Calculated properties

diamond cubic silicon, interstitial Ir atom (Irᵢ), charge 0, spin 1/2, about Cs symmetry, nucleus: Ir with 6 Si at 2.33 to 2.44 Å, part of the defect, 2.33 Å from the atom with the most spin by PBEsol on HSE06 geometries (remark: transition-metal guests' couplings missed their lab check; much of the isotropic part may be the PAW potential's error; the PAW potential made test molecules' isotropic parts too large; the orbital term is left out, and may be large; the isotropic part lacks core polarization) -> isotropic ¹⁹³Ir hyperfine coupling a -15.2 MHz
alpha-quartz silicon dioxide, interstitial Ir atom (Irᵢ), charge +1, spin 1, about C2 symmetry, nucleus: Ir with 2 O at 2.08 Å, part of the defect and with the most spin by PBEsol on HSE06 geometries (remark: transition-metal guests' couplings missed their lab check; much of the isotropic part may be the PAW potential's error; the PAW potential made test molecules' isotropic parts too large; the orbital term is left out, and may be large; the isotropic part lacks core polarization) -> isotropic ¹⁹³Ir hyperfine coupling a 464 MHz